Simulation summary

We ran PET-OMat-S (machine-learned potential) on Ca2AsBr (P-6m2) (remark: without LO-TO splitting) and found that its highest zone-center phonon is 205 cm⁻¹.

We ran DFT (PBE) on ordered Ga$_{0.25}$Al$_{0.75}$P$_{0.5}$As$_{0.5}$ (No. 6) (+2% biaxial strain in the (001) plane, other dimensions held) (remark: without LO-TO splitting) and found that its highest zone-center phonon is 404 cm⁻¹.